Computed values

compound	space group	system	theory	remark	distance between the Ir-O neighbours that the load stretches most (at 38.5% shear strain) [Å]	distance between the Ir-O neighbours that the load stretches most (at 42% shear strain) [Å]
tetragonal IrO$_2$	#136	rutile-type structure, shear on (010) along [001], other stresses relaxed	r2SCAN	run without spin, though a magnetic state lies lower at the highest stress	2.159	2.186